crystal  space group  case  method  result
Sn9Si2C  P3m1  -  PBEsol+SOC  electronic density of states near the Fermi level (within about 0.4 eV) 0.222 states/eV per atom
B-Ta2O5  -  -3% uniaxial deformation along [100]  r2SCAN  average electron effective mass 1.41 m_0
Al6Si5  R-3c  +2% uniaxial strain along [0001], other dimensions held  MN12-SX  theoretical band-gap energy 0.99 eV
MnNi3Y2Ge4  P-4m2  -  LDA  magnetic moment per atom 0.24 μB/atom